DFT results

- zincblende indium(III) arsenide, Mg_In defect, charge state -1, free-carrier scattering neglected, defect concentration 1 × 10²⁰ cm⁻³, T = 300 K, RTA: r²SCAN + T-matrix and Boltzmann transport (remark: this method missed its lab check on dopants that give free carriers; the defect's scattering is probably a little low; the change in the bonds probably reaches beyond the atoms calculated; the host's gap nearly or wholly closes in this functional) phonon frequency at 50% cumulative lattice thermal conductivity 0.98 THz, phonon mean free path Λ corresponding to a normalized cumulative thermal conductivity of 50% 370 nm
- 2H-aluminum nitride, Cl_i diffusion, path: the lowest for long-range travel, charge +1: r²SCAN (remark: not checked against measurements) migration energy 1.51 eV, migration volume ΔV_m = ∂E_m/∂P 1.7 Å3, strain derivative of the migration barrier for biaxial strain in the (001) plane (tensile positive) -250 meV/%, min. dE_m/dε over orientations (uniaxial stress ∥ [100], tensile ε > 0) -121 meV/%, upper limit over orientations of the slope of hopping barrier versus tensile strain, uniaxial loading along [100] -25 meV/%
- CH3O* dissociation to HCHO* and H* on Mo/Si-terminated t-MoSi2(110): rev-vdW-DF2 (remark: this method missed its lab check) intrinsic activation energy of the surface step, from the adsorbed reactant 1.03 eV
- Ir(111), with a quarter layer of O in fcc hollows (2×2), surface Ir atom (bonded to 9 Ir, and to Si of the adsorbate; 1.2 Å below the adsorbate-free surface's top heavy atom) beside reacted SiH3 (split into Si (on Ir and O), OH (with O from the slab, with no bond to the surface) and 2 × H (on Ir)), coverage 0.98 per nm²: PBEsol ΔSCF on r²SCAN+rVV10 geometries (remark: its lab check passed, but had no case like this; other products may be lower) binding energy of the Ir 4f7/2 photoemission line (zero at the Fermi level, calibrated using one measured line) 60.53 eV, Ir 4f7/2 chemical shift referenced to the substrate's own Ir 4f7/2 line -0.28 eV
- rutile TiO2 with 1 Zn for Ti and 1 O vacancy in 8 formula units, lowest arrangement found, stress-free, space group Cm, the ideal rutile cell's axes a ≤ b, single domain at 0 K and fixed strain: r²SCAN+rVV10 with PBEsol's Born charges and ε∞ (remark: this method missed its lab check; the cell is polar, so this may be a frozen ferroelectric's response; undoped rutile TiO2 comes out much too soft) avg. static dielectric constant κ 73.0, static dielectric tensor component ε_aa 64.2, total (electronic + ionic) dielectric constant along b 64.2, c-axis static κ 90.6
- the aqueous cleavage of the Si-Si bond of Si(OH)3-SiH3 (a cluster model of silicon) by water, 6 further explicit waters, in pure water, associative path: LC-ωPBE-D3(BJ)/SMD//B3LYP-D4 (remark: this method missed its lab check; in ωB97M-V/SMD it lies below a neighboring minimum, so is no barrier from that side) ΔG at 25 °C from the separated reactants to the first transition state (Si–O bond formation with hydrogen transfer) 70.9 kJ mol⁻¹
- 4H-SiC in P63mc, Cr on Si's site, 4H polytype, charge 0, spin 1, on the quasi-cubic site of Si, about C3v symmetry, nucleus: Si with 4 C at 1.88 to 1.89 Å, 3.07 Å from the atom with the most spin, mean of 9 alike: PBEsol on HSE06 geometries ∫(ρ↑ − ρ↓) dV over the atom's Voronoi cell 0.011 electrons
- adsorbate-free Cu(111) surface, ordered monolayer of the thiol C12H10S (R-SH → RS* + ½ H2, R = biphenyl-4-yl), grafting density 3.64 molecules/nm², 1 per simulation cell: rev-vdW-DF2 (remark: not checked against measurements; without the metal adatoms that real thiolates bind) per-molecule reaction energy ΔE_r (from the uncoated surface and gaseous reactant, ΔE_r < 0 favorable) -1.74 eV, grafting energy per unit area from the vapour onto the ungrafted surface (negative = favourable) -6.3 eV/nm²
- ZrO2:Sc,Nb (12.5 and 12.5 cat%, respectively) in the monoclinic P21/c phase, fully relaxed, single Zr24Sc4Nb4O64 SQS: HSE06 (remark: not checked against measurements) average high-frequency dielectric constant ε_∞ 4.62
- InGaZnO4 (IGZO) in P2/m, Li_Zn-F_O associate, Ga and Zn ordered in rows, charge +2, spin 1, on the O site with 3 In and 1 Zn at a mean 2.12 Å, about C1 symmetry, nucleus: O with 2 Ga at 1.86 to 2.11 Å and 2 Zn at 2.04 to 2.05 Å, 2.65 Å from the atom with the most spin: HSE06 isotropic ¹⁷O hyperfine constant A_iso -2.58 MHz, axial component of the ¹⁷O hyperfine tensor, (A∥ − A_iso)/2 -5.00 MHz, ¹⁷O quadrupole coupling constant -2.84 MHz, asymmetry parameter of the electric-field-gradient (EFG) tensor 0.44, ∫(ρ↑ − ρ↓) dV over the atom's Voronoi cell 0.053 electrons, site-projected net spin of s character (PAW sphere) 0.001 electrons
- electron-impact dissociative attachment of VBr4 gas forming VBr3 and Br⁻: CCSD(T)//ωB97X-D3(BJ) (remark: not checked against measurements; some of this molecule's thresholds have a large triples correction) reaction threshold energy from thermochemistry at 0 K -0.61 eV
- Ti + Cr system (two neutral atoms in free space), head-on impact, CM-frame energies, lowest electronic state obtained: scalar-relativistic PBE0 (remark: not checked against measurements) closest-approach distance at 1 eV 1.567 angstrom, closest-approach distance at 3 eV 1.441 angstrom, closest-approach distance at 10 eV 1.281 angstrom, closest-approach distance at 30 eV 1.103 angstrom, closest-approach distance at 100 eV 0.881 angstrom, closest-approach distance at 300 eV 0.690 angstrom
- amorphous In-Ga-Zn oxide (In:Ga:Zn = 1:3:2), hydroxyl's O at an O vacancy holding two H (charge +2): LAK ΔSCF on r²SCAN geometries (remark: a learned potential made the glass; without the cell's charged background, about 0.2 eV higher per unit of positive charge; some sites include a lasting rearrangement of the glass) O 1s core-level shift (CLS) averaged over 6 sites and referenced to the mean O binding energy in the defect-free film 1.79 eV, lowest of 6 site-resolved oxygen 1s binding-energy shifts, with the oxygen mean in the defect-free film taken as zero 1.17 eV, maximum ΔE_B(O 1s) over 6 sites, referenced to the mean for O in the defect-free film 2.46 eV
- the aqueous cleavage of the Si-O bond of Si(OH)3-OSiH3 (a cluster model of SiO2) by OH⁻, 4 further explicit waters, etchant at 1 mol/L, associative path: r²SCAN-D4/SMD//B3LYP-D4 (remark: this method missed its lab check; the change with temperature is unreliable) log10 k (Eyring, per bond, k in s⁻¹, 80 °C, 1 M etchant) 3.2
- a Si dangling bond (backed by two Si and one Ge) with added H near the interface of SiO2 on Si0.75Ge0.25(110) strained to Si, 0.9 Å into the Si0.75Ge0.25 from interface 2: r²SCAN (remark: one site in one model; a lower structure may be missing; the same calculation in HSE06 missed its lab check) binding energy (positive if bound) relative to interstitial H 9.5 Å into the Si0.75Ge0.25 (Fermi level at the VBM of Si0.75Ge0.25) 2.27 eV, binding energy (positive if bound) relative to interstitial H 9.5 Å into the Si0.75Ge0.25 (Fermi level at mid-gap of Si0.75Ge0.25) 2.55 eV, binding energy (positive if bound) relative to interstitial H 9.5 Å into the Si0.75Ge0.25 (Fermi level at the CBM of Si0.75Ge0.25) 2.28 eV
- electron-impact fragmentation of HOF gas into the anion OF⁻ and the atomic cation H⁺: ωB97M-V//ωB97X-D3(BJ) (remark: not checked against measurements) reaction threshold energy from thermochemistry at 0 K 15.40 eV